DFT results

| crystal | symmetry | theory | result |
|---|---|---|---|
| Tl2CeBiS4 | No. 10 | r²SCAN+rVV10 | size of the spin moment per cerium atom with spin-orbit interaction included 0.94 μ_B |
| La6Ge2SbSe3 | No. 12 | r²SCAN+rVV10 | distance between the nearest lanthanum and germanium atoms 3.04 Å; distance between the nearest lanthanum and selenium atoms 3.08 Å; distance between the nearest lanthanum and antimony atoms 3.16 Å |
| PtSbTe4 | P2/m | r²SCAN+rVV10 | V/N 28.3 Å3/atom |
| YCr2C2 | No. 70 | DFT (r2SCAN) | Fermi-level density of states 0.37 per eV per atom |
| PrOs2 | Fd-3m | DFT (r2SCAN) | Fermi-level density of states g(E_F) in the presence of SOC 1.08 per eV per atom |
| Li2Mg2PdCuSn2 | No. 115 | DFT (r2SCAN) | Fermi-level density of states 0.20 per eV per atom |
| TcRh6Sn | No. 123 | DFT (r2SCAN) | reflectivity (450 nm) 73 %; reflectivity (550 nm) 72 %; reflectivity (633 nm) 75 %; reflectivity (650 nm) 75 % |
| LuCuW2O8 | No. 13 | DFT (r2SCAN) | 46 component of the elastic stiffness tensor in Voigt notation 12.2 GPa |